Simulation summary

crystal & method & remark & energy of the quartet relative to the doublet [kJ/mol] \\
\hline
gaseous Ru(CH3O)2F3 & PBE0-D3(BJ)//ωB97X-D3(BJ) & a ground state's spin is unsure & -7.0 \\
gaseous Co(EtCp)2 & PW6B95-D3(BJ)//ωB97X-D3(BJ) & - & 22.4 \\